Computed values

| Crystal | System | Theory | Remark | Result |
|---|---|---|---|---|
| a-Al₂O₃ with an OH site density of 7.2 sites/nm² | reaction [C5H7O2]* + WCl5 → Cl* + [C5H7O2]WCl4 at a full inhibitor layer of acetylacetone (enol) (bound by Hacac + OH* → C5H7O2* + H2O; 3.6 per nm²), at a gas pressure of 10 Pa, in a 1.11 nm² simulation cell | transition-state theory on optB88-vdW//r2SCAN+rVV10 | not checked against measurements; from a constrained structure, not a true saddle; one patch of a glass that a learned potential made; the slab has a lower form; the true top may be higher; with estimated vibrations | common logarithm of the forward reaction rate coefficient (per second, from the adsorbed state) at 400 °C -11.1 |
| pristine molybdenum (110) substrate | intact adsorbed NMe3, adsorbed at an areal density of 0.89/nm² | r2SCAN on r2SCAN+rVV10 geometries | - | WF after adsorption 3.62 eV |